[r2SCAN] alpha-quartz SiO2 (space group P3221), N on O's site next to P on Si's site, charge 0, C1 symmetry, local vibrational mode: the highest of 3, shared by the defect's P and N (remark: its lab check passed, but had no case like this): isotopic shift in harmonic frequency on replacing the defect's ¹⁴N with ¹⁵N = -35.6 cm⁻¹, ²⁸Si→³⁰Si isotope shift of the harmonic frequency for one Si atom 1.65 Å from the defect's N = -1.3 cm⁻¹
[r2SCAN+rVV10] initially bare Cu(110), after adsorbing 11.2 N per nm², 0.72 nm² cell (remark: a rebuilt layer, which a real surface needn't reach): mean Bader charge before the modification, lifted surface Cu bonded to 2 N of the added atoms = -0.01 e, average Bader atomic charge after the modification, for lifted surface Cu bonded to 2 of the added N = 0.53 e, pre-modification mean bond distance of intact back bonds to Cu for lifted surface Cu coordinated by 2 added N = 2.492 Å, final (post-modification) average length of the surviving Cu–Cu back bonds of a lifted surface Cu that has gained 2 N from the added atoms = 2.607 Å
[PBEsol on r2SCAN+rVV10 geometries] 8-cation-layer α-Al2O3(01-12) slab (corundum, R-3c) in vacuum, indexed with a = 4.8 Å, b = 4.8 Å, c = 13.0 Å, slab cell relaxed in plane, per-area values normalized to the as-cut area, no adsorbates (remark: not checked against measurements): E_surf (mean of both faces) = 1.8 J/m^2, energy relative to the bulk α (corundum, R-3c) phase = 348.4 meV per cation, vacuum-level difference ΔE_vac between the two sides (absolute value) = 0.00 eV
[harmonic transition-state theory on r2SCAN+rVV10//rev-vdW-DF2] reaction RuO(cymene)* → RuO* + cymene* on Ru(10-15), cymene: p-cymene (remark: the same calculation in rev-vdW-DF2 missed its lab check on barriers; a bond is so stretched that an adsorbate may be little more than its pieces; the path may not begin at the reactant's pose): log10 k_fwd (s⁻¹) at 200 °C = 10.3, log10 k_fwd (s⁻¹) at 300 °C = 10.8, log10 k_fwd (s⁻¹) at 400 °C = 11.2
[r2SCAN] amorphous InGaZnO4, O atom (bonded to 1 In and 2 Ga; 2.84 Å from the defect) at an O vacancy holding two H (charge 0; as two H on metals; the missing O was bonded to 3 In and 1 Zn; nearest metals In at 1.8 Å, Zn at 2.0 Å, In at 2.2 Å, In at 2.6 Å and Ga at 3.5 Å) (remark: such values missed their lab check; a learned potential made the glass; includes a lasting rearrangement of the glass): ¹⁷O quadrupole coupling C_Q (eQV_zz/h) = 3.83 MHz, quadrupole asymmetry parameter η = 0.09
[rev-vdW-DF2] elementary step SiClN(CH3)2* → SiN(CH3)2* + Cl* at the Si/Ti-terminated (0001) surface of Ti5Si3 (remark: this method missed its lab check; the program warned about an electronic state): barrier height from the adsorbed reactant to the transition state = 1.21 eV
[HISS] N on O's site in amorphous In-Ga-Zn oxide (In:Ga:Zn = 2:1:3), at an O site originally bonded to Zn at 1.98 Å, Zn at 2.02 Å, In at 2.07 Å, In at 2.23 Å (remark: a learned potential made the glass; not checked against measurements, and a related check on crystals missed; one site in one model): (+1/-1) CTL below the CBM = 1.42 eV, (+1/-1) CTL above the VBM = 1.75 eV
[ωB97M-V/SMD//B3LYP-D4] Si–Si bond breaking by F⁻ attack on SiH2(OH)-SiH(SiH3)2 in water (cluster model for Si), associative pathway, 3 additional explicit waters, etchant concentration 1 mol/L (remark: this method missed its lab check): Gibbs free energy of the reactant complex relative to the separated reactants at 25 °C = 21.1 kJ/mol, Gibbs free energy of the first transition state (Si-F bond formation) relative to the separated reactants at 25 °C = 35.8 kJ/mol, relative free energy ΔG of the adduct IM1 at 25 °C (separated reactants taken as zero) = 29.3 kJ/mol, relative Gibbs energy ΔG of INT2 (bond cleaved, incoming group bound to the central atom, 25 °C, separated reactants as zero) = 17.4 kJ/mol, ΔG(TS3, H transfer) vs. separated reactants at 25 °C = 29.8 kJ/mol, Gibbs free energy change from the separated reactants to the product complex at 25 °C = -59.0 kJ/mol
[B2GP-PLYP-D3(BJ)//ωB97X-D3(BJ)] the gas-phase dissociative ionization e⁻ + W(tBu)F5 → WF5⁺ + tBu + 2 e⁻ (remark: not checked against measurements): thermodynamic threshold (T = 0 K) = 10.87 eV
[optB88-vdW//rev-vdW-DF2] the reaction Ti(N(CH3)2)3* → Ti(N(CH3)2)2* + N(CH3)2* on Al-terminated Al3Ti(110) (remark: the same calculation in rev-vdW-DF2 missed its lab check; the program warned about an electronic state): barrier height from the adsorbed reactant to the transition state = 1.04 eV
[DD-RSH-CAM] ZrO2 (space group Pca21), N on O's site, on the 4a site with 3 Zr + 1 O neighbours at a mean 2.23 Å: r_min(N–Zr), charge state q = -1 = 2.00 Å, Δr(N) from the lattice site, q = -1 = 0.05 Å
[DD-r2SCAN] polar orthorhombic HfO2 (space group #29), C_O defect, lowest-energy configuration for each charge state (remark: the supercell may bias an open shell's anisotropy; not checked against measurements): sensitivity of the defect formation energy to biaxial tensile strain in the (001) plane, charge state +1, electron chemical potential at the VBM = -304 meV/%, strain derivative of the defect formation energy under uniaxial tension along [100], charge state +1, Fermi level at the VBM = -144 meV/%